Relaxed structures from a DFT study of the etch step (*C)3CH + HF(g) → (*C)3CF + H2(g) (HF replacing H) on diamond(111), with one H on each top C atom

They can include metastable forms, forms that only their symmetry keeps from distorting, and reference structures, such as a clean host or a free molecule. Many lattices were held, and may come from another functional. Learned potentials proposed many of the starting structures, and made any amorphous part.

A slab (96 C, 1 F and 33 H atoms), relaxed in r2SCAN+rVV10 with the first 48 atoms held:
130
Lattice="10.0616 0 0 -5.0308 8.7136 0 0 0 25" pbc="T T F"
H 1.258 0.726 6
H 3.773 0.726 6
H 6.288 0.726 6
H 8.804 0.726 6
H 0 2.905 6
H 2.515 2.905 6
H 5.031 2.905 6
H 7.546 2.905 6
H -1.258 5.083 6
H 1.258 5.083 6
H 3.773 5.083 6
H 6.288 5.083 6
H -2.515 7.261 6
H 0 7.261 6
H 2.515 7.261 6
H 5.031 7.261 6
C 1.258 0.726 7.101
C 3.773 0.726 7.101
C 6.288 0.726 7.101
C 8.804 0.726 7.101
C 0 2.905 7.101
C 2.515 2.905 7.101
C 5.031 2.905 7.101
C 7.546 2.905 7.101
C -1.258 5.083 7.101
C 1.258 5.083 7.101
C 3.773 5.083 7.101
C 6.288 5.083 7.101
C -2.515 7.261 7.101
C 0 7.261 7.101
C 2.515 7.261 7.101
C 5.031 7.261 7.101
C 0 0 7.615
C 2.515 0 7.615
C 5.031 0 7.615
C 7.546 0 7.615
C -1.258 2.178 7.615
C 1.258 2.178 7.615
C 3.773 2.178 7.615
C 6.288 2.178 7.615
C -2.515 4.357 7.615
C 0 4.357 7.615
C 2.515 4.357 7.615
C 5.031 4.357 7.615
C -3.773 6.535 7.615
C -1.258 6.535 7.615
C 1.258 6.535 7.615
C 3.773 6.535 7.615
C 0 0 9.156
C 2.515 0 9.156
C 5.031 0 9.156
C 7.546 0 9.156
C -1.258 2.178 9.156
C 1.258 2.178 9.156
C 3.773 2.178 9.156
C 6.289 2.178 9.157
C -2.516 4.357 9.157
C 0 4.357 9.156
C 2.516 4.357 9.156
C 5.031 4.357 9.157
C -3.773 6.535 9.157
C -1.258 6.535 9.156
C 1.258 6.535 9.156
C 3.774 6.535 9.156
C 0 1.452 9.669
C 2.515 1.452 9.669
C 5.031 1.452 9.67
C 7.546 1.452 9.67
C -1.258 3.631 9.67
C 1.258 3.63 9.668
C 3.773 3.631 9.67
C 6.289 3.631 9.67
C -2.516 5.809 9.67
C 0 5.809 9.669
C 2.516 5.809 9.669
C 5.031 5.809 9.67
C -3.773 7.987 9.67
C -1.258 7.988 9.669
C 1.258 7.988 9.669
C 3.773 7.988 9.669
C 0 1.452 11.217
C 2.515 1.452 11.217
C 5.031 1.452 11.218
C 7.546 1.452 11.218
C -1.258 3.63 11.218
C 1.258 3.628 11.216
C 3.773 3.63 11.218
C 6.289 3.631 11.218
C -2.516 5.809 11.218
C -0.002 5.809 11.218
C 2.517 5.809 11.218
C 5.031 5.809 11.218
C -3.773 7.987 11.218
C -1.259 7.988 11.216
C 1.258 7.989 11.217
C 3.774 7.988 11.216
C 1.258 0.726 11.705
C 3.773 0.726 11.705
C 6.289 0.727 11.706
C 8.804 0.726 11.705
C 0 2.904 11.704
C 2.516 2.904 11.704
C 5.031 2.904 11.706
C 7.546 2.904 11.706
C -1.258 5.082 11.706
C 1.258 5.082 11.696
C 3.774 5.082 11.706
C 6.289 5.083 11.706
C -2.515 7.261 11.705
C -0.001 7.262 11.702
C 2.516 7.262 11.702
C 5.031 7.261 11.705
H 1.258 0.727 12.811
H 3.772 0.725 12.809
H 6.288 0.726 12.812
H 8.806 0.727 12.809
H 0 2.903 12.81
H 2.515 2.903 12.81
H 5.031 2.904 12.811
H 7.546 2.904 12.811
H -1.259 5.082 12.812
H 1.258 5.055 12.808
H 3.775 5.082 12.812
H 6.289 5.083 12.811
H -2.512 7.261 12.811
H -0.014 7.274 12.808
H 2.528 7.274 12.809
H 5.028 7.261 12.811
H 1.249 6.287 14.16
F 1.223 6.626 15.023

A slab (96 C, 1 F and 33 H atoms), relaxed in r2SCAN+rVV10 with the first 48 atoms held:
130
Lattice="10.0616 0 0 -5.0308 8.7136 0 0 0 25" pbc="T T F"
H 1.258 0.726 6
H 3.773 0.726 6
H 6.288 0.726 6
H 8.804 0.726 6
H 0 2.905 6
H 2.515 2.905 6
H 5.031 2.905 6
H 7.546 2.905 6
H -1.258 5.083 6
H 1.258 5.083 6
H 3.773 5.083 6
H 6.288 5.083 6
H -2.515 7.261 6
H 0 7.261 6
H 2.515 7.261 6
H 5.031 7.261 6
C 1.258 0.726 7.101
C 3.773 0.726 7.101
C 6.288 0.726 7.101
C 8.804 0.726 7.101
C 0 2.905 7.101
C 2.515 2.905 7.101
C 5.031 2.905 7.101
C 7.546 2.905 7.101
C -1.258 5.083 7.101
C 1.258 5.083 7.101
C 3.773 5.083 7.101
C 6.288 5.083 7.101
C -2.515 7.261 7.101
C 0 7.261 7.101
C 2.515 7.261 7.101
C 5.031 7.261 7.101
C 0 0 7.615
C 2.515 0 7.615
C 5.031 0 7.615
C 7.546 0 7.615
C -1.258 2.178 7.615
C 1.258 2.178 7.615
C 3.773 2.178 7.615
C 6.288 2.178 7.615
C -2.515 4.357 7.615
C 0 4.357 7.615
C 2.515 4.357 7.615
C 5.031 4.357 7.615
C -3.773 6.535 7.615
C -1.258 6.535 7.615
C 1.258 6.535 7.615
C 3.773 6.535 7.615
C 0 0 9.156
C 2.515 0 9.156
C 5.031 0 9.156
C 7.546 0 9.156
C -1.258 2.178 9.156
C 1.258 2.177 9.157
C 3.773 2.178 9.156
C 6.288 2.178 9.156
C -2.516 4.357 9.156
C -0.001 4.356 9.156
C 2.516 4.356 9.156
C 5.031 4.357 9.156
C -3.773 6.536 9.157
C -1.258 6.536 9.157
C 1.258 6.536 9.156
C 3.774 6.536 9.157
C 0 1.452 9.67
C 2.516 1.452 9.67
C 5.031 1.452 9.67
C 7.546 1.452 9.67
C -1.258 3.63 9.67
C 1.258 3.631 9.668
C 3.774 3.63 9.67
C 6.288 3.63 9.67
C -2.516 5.809 9.67
C 0 5.809 9.668
C 2.515 5.809 9.668
C 5.031 5.809 9.67
C -3.773 7.987 9.67
C -1.258 7.988 9.67
C 1.258 7.988 9.67
C 3.773 7.988 9.67
C 0 1.452 11.217
C 2.515 1.452 11.217
C 5.031 1.452 11.217
C 7.546 1.452 11.217
C -1.259 3.63 11.217
C 1.258 3.627 11.218
C 3.774 3.63 11.217
C 6.288 3.631 11.217
C -2.515 5.809 11.217
C -0.003 5.811 11.217
C 2.519 5.811 11.217
C 5.031 5.809 11.217
C -3.773 7.988 11.218
C -1.258 7.987 11.217
C 1.258 7.988 11.217
C 3.773 7.987 11.217
C 1.258 0.727 11.706
C 3.773 0.726 11.705
C 6.288 0.726 11.705
C 8.804 0.726 11.705
C -0.003 2.904 11.708
C 2.519 2.904 11.708
C 5.031 2.904 11.704
C 7.546 2.904 11.704
C -1.26 5.08 11.708
C 1.258 5.083 11.68
C 3.775 5.08 11.708
C 6.288 5.082 11.705
C -2.516 7.261 11.705
C 0.001 7.264 11.708
C 2.514 7.264 11.708
C 5.031 7.261 11.705
H 1.258 0.729 12.811
H 3.772 0.727 12.81
H 6.288 0.726 12.81
H 8.804 0.727 12.81
H -0.003 2.902 12.81
H 2.519 2.901 12.81
H 5.033 2.904 12.809
H 7.544 2.904 12.809
H -1.26 5.081 12.81
H 3.776 5.081 12.81
H 6.289 5.083 12.81
H -2.516 7.261 12.81
H 0 7.264 12.81
H 2.516 7.264 12.81
H 5.031 7.261 12.81
F 1.258 5.085 13.107
H 1.279 3.516 14.994
H 1.281 2.888 15.396

A slab (96 C, 1 F and 33 H atoms), relaxed in r2SCAN+rVV10 with the first 48 atoms held:
130
Lattice="10.0616 0 0 -5.0308 8.7136 0 0 0 25" pbc="T T F"
H 1.258 0.726 6
H 3.773 0.726 6
H 6.288 0.726 6
H 8.804 0.726 6
H 0 2.905 6
H 2.515 2.905 6
H 5.031 2.905 6
H 7.546 2.905 6
H -1.258 5.083 6
H 1.258 5.083 6
H 3.773 5.083 6
H 6.288 5.083 6
H -2.515 7.261 6
H 0 7.261 6
H 2.515 7.261 6
H 5.031 7.261 6
C 1.258 0.726 7.101
C 3.773 0.726 7.101
C 6.288 0.726 7.101
C 8.804 0.726 7.101
C 0 2.905 7.101
C 2.515 2.905 7.101
C 5.031 2.905 7.101
C 7.546 2.905 7.101
C -1.258 5.083 7.101
C 1.258 5.083 7.101
C 3.773 5.083 7.101
C 6.288 5.083 7.101
C -2.515 7.261 7.101
C 0 7.261 7.101
C 2.515 7.261 7.101
C 5.031 7.261 7.101
C 0 0 7.615
C 2.515 0 7.615
C 5.031 0 7.615
C 7.546 0 7.615
C -1.258 2.178 7.615
C 1.258 2.178 7.615
C 3.773 2.178 7.615
C 6.288 2.178 7.615
C -2.515 4.357 7.615
C 0 4.357 7.615
C 2.515 4.357 7.615
C 5.031 4.357 7.615
C -3.773 6.535 7.615
C -1.258 6.535 7.615
C 1.258 6.535 7.615
C 3.773 6.535 7.615
C 0 0 9.156
C 2.516 0 9.156
C 5.031 0 9.157
C 7.546 0 9.156
C -1.258 2.179 9.156
C 1.258 2.178 9.156
C 3.773 2.178 9.156
C 6.289 2.179 9.156
C -2.515 4.357 9.156
C 0 4.357 9.156
C 2.515 4.357 9.156
C 5.031 4.357 9.156
C -3.773 6.535 9.156
C -1.258 6.535 9.156
C 1.258 6.535 9.156
C 3.773 6.535 9.156
C 0 1.452 9.669
C 2.516 1.452 9.669
C 5.031 1.452 9.669
C 7.546 1.452 9.669
C -1.258 3.631 9.669
C 1.258 3.631 9.669
C 3.773 3.631 9.669
C 6.289 3.631 9.669
C -2.515 5.809 9.669
C 0 5.809 9.669
C 2.515 5.809 9.669
C 5.031 5.809 9.67
C -3.773 7.988 9.669
C -1.257 7.987 9.669
C 1.258 7.987 9.669
C 3.773 7.987 9.669
C 0 1.453 11.218
C 2.516 1.453 11.218
C 5.031 1.452 11.218
C 7.546 1.452 11.218
C -1.258 3.631 11.217
C 1.258 3.631 11.216
C 3.773 3.631 11.217
C 6.289 3.631 11.218
C -2.515 5.809 11.218
C 0 5.809 11.216
C 2.515 5.809 11.216
C 5.03 5.809 11.218
C -3.773 7.988 11.217
C -1.257 7.987 11.218
C 1.258 7.987 11.218
C 3.773 7.987 11.218
C 1.258 0.726 11.704
C 3.773 0.726 11.704
C 6.289 0.726 11.704
C 8.804 0.726 11.704
C 0.001 2.905 11.704
C 2.515 2.905 11.705
C 5.031 2.905 11.703
C 7.546 2.905 11.704
C -1.257 5.083 11.704
C 1.257 5.083 11.704
C 3.773 5.083 11.705
C 6.288 5.083 11.705
C -2.515 7.261 11.704
C 0 7.261 11.704
C 2.515 7.261 11.704
C 5.031 7.262 11.704
H 1.258 0.726 12.81
H 3.773 0.726 12.811
H 6.288 0.726 12.811
H 8.804 0.727 12.811
H 0.003 2.907 12.81
H 2.514 2.908 12.81
H 5.029 2.905 12.809
H 7.546 2.904 12.811
H -1.256 5.083 12.81
H 1.256 5.083 12.807
H 3.769 5.082 12.809
H 6.288 5.083 12.811
H -2.516 7.261 12.811
H 0.003 7.258 12.811
H 2.515 7.257 12.81
H 5.034 7.264 12.81
F 2.257 4.615 14.969
H 2.41 4.515 15.872

A slab (96 C, 1 F and 33 H atoms), relaxed in r2SCAN+rVV10 with the first 48 atoms held:
130
Lattice="10.0616 0 0 -5.0308 8.7136 0 0 0 25" pbc="T T F"
H 1.258 0.726 6
H 3.773 0.726 6
H 6.288 0.726 6
H 8.804 0.726 6
H 0 2.905 6
H 2.515 2.905 6
H 5.031 2.905 6
H 7.546 2.905 6
H -1.258 5.083 6
H 1.258 5.083 6
H 3.773 5.083 6
H 6.288 5.083 6
H -2.515 7.261 6
H 0 7.261 6
H 2.515 7.261 6
H 5.031 7.261 6
C 1.258 0.726 7.101
C 3.773 0.726 7.101
C 6.288 0.726 7.101
C 8.804 0.726 7.101
C 0 2.905 7.101
C 2.515 2.905 7.101
C 5.031 2.905 7.101
C 7.546 2.905 7.101
C -1.258 5.083 7.101
C 1.258 5.083 7.101
C 3.773 5.083 7.101
C 6.288 5.083 7.101
C -2.515 7.261 7.101
C 0 7.261 7.101
C 2.515 7.261 7.101
C 5.031 7.261 7.101
C 0 0 7.615
C 2.515 0 7.615
C 5.031 0 7.615
C 7.546 0 7.615
C -1.258 2.178 7.615
C 1.258 2.178 7.615
C 3.773 2.178 7.615
C 6.288 2.178 7.615
C -2.515 4.357 7.615
C 0 4.357 7.615
C 2.515 4.357 7.615
C 5.031 4.357 7.615
C -3.773 6.535 7.615
C -1.258 6.535 7.615
C 1.258 6.535 7.615
C 3.773 6.535 7.615
C 0 0 9.156
C 2.515 0 9.156
C 5.031 0 9.156
C 7.546 0 9.156
C -1.257 2.178 9.156
C 1.258 2.178 9.156
C 3.773 2.179 9.156
C 6.288 2.179 9.156
C -2.515 4.357 9.156
C 0 4.357 9.156
C 2.516 4.357 9.156
C 5.031 4.357 9.156
C -3.773 6.535 9.156
C -1.258 6.535 9.156
C 1.258 6.535 9.156
C 3.774 6.535 9.156
C 0 1.452 9.669
C 2.516 1.452 9.669
C 5.031 1.452 9.669
C 7.546 1.453 9.67
C -1.258 3.631 9.669
C 1.258 3.631 9.668
C 3.773 3.631 9.67
C 6.288 3.631 9.67
C -2.515 5.809 9.669
C 0 5.809 9.668
C 2.515 5.809 9.669
C 5.031 5.809 9.67
C -3.773 7.987 9.669
C -1.258 7.988 9.668
C 1.258 7.988 9.669
C 3.773 7.987 9.669
C 0 1.452 11.217
C 2.516 1.452 11.217
C 5.031 1.452 11.217
C 7.547 1.452 11.217
C -1.258 3.63 11.217
C 1.258 3.629 11.215
C 3.773 3.631 11.218
C 6.288 3.631 11.218
C -2.516 5.809 11.218
C -0.001 5.809 11.217
C 2.516 5.809 11.217
C 5.031 5.809 11.218
C -3.773 7.988 11.217
C -1.259 7.988 11.215
C 1.258 7.989 11.217
C 3.774 7.988 11.216
C 1.258 0.726 11.704
C 3.773 0.726 11.704
C 6.289 0.727 11.706
C 8.804 0.726 11.704
C 0 2.904 11.704
C 2.516 2.904 11.705
C 5.031 2.905 11.705
C 7.546 2.905 11.705
C -1.258 5.083 11.705
C 1.258 5.082 11.699
C 3.773 5.083 11.706
C 6.289 5.083 11.706
C -2.516 7.261 11.704
C -0.001 7.262 11.7
C 2.516 7.262 11.702
C 5.031 7.262 11.705
H 1.257 0.726 12.809
H 3.773 0.725 12.81
H 6.289 0.725 12.811
H 8.803 0.726 12.81
H 0.001 2.905 12.809
H 2.515 2.904 12.811
H 5.031 2.905 12.811
H 7.547 2.905 12.811
H -1.259 5.083 12.811
H 1.259 5.06 12.808
H 3.773 5.082 12.812
H 6.289 5.082 12.811
H -2.515 7.261 12.81
H -0.02 7.275 12.807
H 2.528 7.27 12.81
H 5.032 7.264 12.811
H 1.111 6.454 14.157
F 1.041 6.551 15.076

A slab (96 C, 1 F and 33 H atoms), relaxed in r2SCAN+rVV10 with the first 48 atoms held:
130
Lattice="10.0616 0 0 -5.0308 8.7136 0 0 0 25" pbc="T T F"
H 1.258 0.726 6
H 3.773 0.726 6
H 6.288 0.726 6
H 8.804 0.726 6
H 0 2.905 6
H 2.515 2.905 6
H 5.031 2.905 6
H 7.546 2.905 6
H -1.258 5.083 6
H 1.258 5.083 6
H 3.773 5.083 6
H 6.288 5.083 6
H -2.515 7.261 6
H 0 7.261 6
H 2.515 7.261 6
H 5.031 7.261 6
C 1.258 0.726 7.101
C 3.773 0.726 7.101
C 6.288 0.726 7.101
C 8.804 0.726 7.101
C 0 2.905 7.101
C 2.515 2.905 7.101
C 5.031 2.905 7.101
C 7.546 2.905 7.101
C -1.258 5.083 7.101
C 1.258 5.083 7.101
C 3.773 5.083 7.101
C 6.288 5.083 7.101
C -2.515 7.261 7.101
C 0 7.261 7.101
C 2.515 7.261 7.101
C 5.031 7.261 7.101
C 0 0 7.615
C 2.515 0 7.615
C 5.031 0 7.615
C 7.546 0 7.615
C -1.258 2.178 7.615
C 1.258 2.178 7.615
C 3.773 2.178 7.615
C 6.288 2.178 7.615
C -2.515 4.357 7.615
C 0 4.357 7.615
C 2.515 4.357 7.615
C 5.031 4.357 7.615
C -3.773 6.535 7.615
C -1.258 6.535 7.615
C 1.258 6.535 7.615
C 3.773 6.535 7.615
C 0 0 9.156
C 2.515 0 9.156
C 5.031 0 9.156
C 7.546 0 9.156
C -1.258 2.178 9.156
C 1.258 2.178 9.156
C 3.773 2.178 9.156
C 6.288 2.179 9.156
C -2.516 4.357 9.156
C 0 4.357 9.156
C 2.516 4.357 9.156
C 5.031 4.357 9.157
C -3.773 6.535 9.157
C -1.258 6.535 9.156
C 1.258 6.536 9.156
C 3.774 6.535 9.156
C 0 1.452 9.668
C 2.516 1.452 9.67
C 5.031 1.452 9.67
C 7.546 1.452 9.67
C -1.258 3.631 9.669
C 1.258 3.631 9.669
C 3.773 3.63 9.67
C 6.289 3.631 9.67
C -2.515 5.809 9.67
C 0 5.809 9.668
C 2.516 5.809 9.668
C 5.031 5.809 9.67
C -3.773 7.987 9.67
C -1.258 7.988 9.67
C 1.258 7.988 9.67
C 3.773 7.987 9.669
C 0 1.45 11.215
C 2.516 1.452 11.218
C 5.031 1.452 11.218
C 7.546 1.452 11.217
C -1.259 3.631 11.217
C 1.258 3.63 11.218
C 3.774 3.631 11.218
C 6.288 3.631 11.218
C -2.516 5.809 11.218
C -0.001 5.81 11.217
C 2.517 5.81 11.215
C 5.031 5.809 11.218
C -3.773 7.987 11.218
C -1.258 7.988 11.218
C 1.258 7.988 11.217
C 3.773 7.987 11.217
C 1.258 0.726 11.705
C 3.773 0.726 11.706
C 6.289 0.726 11.705
C 8.804 0.726 11.705
C -0.001 2.903 11.699
C 2.516 2.904 11.706
C 5.031 2.904 11.706
C 7.546 2.904 11.706
C -1.257 5.083 11.704
C 1.258 5.084 11.698
C 3.773 5.083 11.705
C 6.289 5.083 11.706
C -2.515 7.261 11.705
C 0 7.262 11.705
C 2.515 7.262 11.705
C 5.031 7.261 11.705
H 1.257 0.726 12.81
H 3.773 0.726 12.811
H 6.288 0.726 12.811
H 8.805 0.726 12.81
H -0.011 2.881 12.807
H 2.518 2.902 12.812
H 5.031 2.904 12.811
H 7.547 2.904 12.812
H -1.261 5.085 12.811
H 1.274 5.107 12.806
H 3.772 5.084 12.811
H 6.289 5.083 12.811
H -2.516 7.262 12.811
H 0 7.262 12.811
H 2.515 7.26 12.81
H 5.031 7.262 12.811
H 0.539 4.111 14.195
F 0.592 4.043 15.118

A slab (96 C, 1 F and 31 H atoms), relaxed in r2SCAN+rVV10 with the first 48 atoms held:
128
Lattice="10.0616 0 0 -5.0308 8.7136 0 0 0 25" pbc="T T F"
H 1.258 0.726 6
H 3.773 0.726 6
H 6.288 0.726 6
H 8.804 0.726 6
H 0 2.905 6
H 2.515 2.905 6
H 5.031 2.905 6
H 7.546 2.905 6
H -1.258 5.083 6
H 1.258 5.083 6
H 3.773 5.083 6
H 6.288 5.083 6
H -2.515 7.261 6
H 0 7.261 6
H 2.515 7.261 6
H 5.031 7.261 6
C 1.258 0.726 7.101
C 3.773 0.726 7.101
C 6.288 0.726 7.101
C 8.804 0.726 7.101
C 0 2.905 7.101
C 2.515 2.905 7.101
C 5.031 2.905 7.101
C 7.546 2.905 7.101
C -1.258 5.083 7.101
C 1.258 5.083 7.101
C 3.773 5.083 7.101
C 6.288 5.083 7.101
C -2.515 7.261 7.101
C 0 7.261 7.101
C 2.515 7.261 7.101
C 5.031 7.261 7.101
C 0 0 7.615
C 2.515 0 7.615
C 5.031 0 7.615
C 7.546 0 7.615
C -1.258 2.178 7.615
C 1.258 2.178 7.615
C 3.773 2.178 7.615
C 6.288 2.178 7.615
C -2.515 4.357 7.615
C 0 4.357 7.615
C 2.515 4.357 7.615
C 5.031 4.357 7.615
C -3.773 6.535 7.615
C -1.258 6.535 7.615
C 1.258 6.535 7.615
C 3.773 6.535 7.615
C 0 0 9.156
C 2.515 0 9.156
C 5.031 0 9.156
C 7.546 0 9.156
C -1.257 2.178 9.156
C 1.258 2.178 9.157
C 3.773 2.179 9.156
C 6.288 2.179 9.156
C -2.515 4.357 9.156
C 0 4.356 9.156
C 2.516 4.357 9.156
C 5.031 4.357 9.156
C -3.773 6.535 9.156
C -1.258 6.535 9.157
C 1.258 6.536 9.156
C 3.774 6.535 9.157
C 0 1.452 9.669
C 2.516 1.452 9.67
C 5.031 1.452 9.669
C 7.546 1.452 9.669
C -1.258 3.631 9.67
C 1.258 3.632 9.668
C 3.774 3.631 9.67
C 6.288 3.631 9.669
C -2.516 5.809 9.669
C 0.001 5.809 9.668
C 2.514 5.809 9.668
C 5.031 5.809 9.67
C -3.773 7.988 9.669
C -1.258 7.988 9.669
C 1.258 7.988 9.669
C 3.773 7.987 9.67
C 0 1.452 11.217
C 2.516 1.453 11.217
C 5.031 1.452 11.217
C 7.546 1.452 11.217
C -1.259 3.63 11.217
C 1.258 3.627 11.219
C 3.774 3.631 11.217
C 6.288 3.631 11.217
C -2.515 5.809 11.217
C -0.003 5.811 11.218
C 2.518 5.811 11.219
C 5.03 5.809 11.217
C -3.773 7.988 11.217
C -1.258 7.987 11.216
C 1.258 7.989 11.217
C 3.773 7.988 11.217
C 1.258 0.726 11.704
C 3.774 0.726 11.704
C 6.289 0.727 11.704
C 8.804 0.726 11.704
C -0.003 2.904 11.708
C 2.519 2.904 11.709
C 5.032 2.905 11.704
C 7.546 2.905 11.704
C -1.26 5.081 11.708
C 1.258 5.083 11.684
C 3.775 5.081 11.709
C 6.289 5.083 11.705
C -2.516 7.261 11.704
C 0.001 7.264 11.709
C 2.514 7.265 11.708
C 5.031 7.262 11.705
H 1.257 0.727 12.809
H 3.773 0.726 12.809
H 6.289 0.725 12.81
H 8.803 0.726 12.809
H -0.003 2.902 12.81
H 2.519 2.902 12.811
H 5.031 2.905 12.81
H 7.547 2.905 12.81
H -1.261 5.082 12.81
H 3.776 5.081 12.811
H 6.289 5.082 12.81
H -2.515 7.261 12.81
H -0.001 7.265 12.811
H 2.516 7.266 12.811
H 5.03 7.263 12.81
F 1.258 5.083 13.109
